Formula	Symmetry	Case	Functional	Calculated minimum direct band gap [eV]
Lu6TeO12	R-3	fixed Sc6TeO12 cell	SOGGA11-X	7.602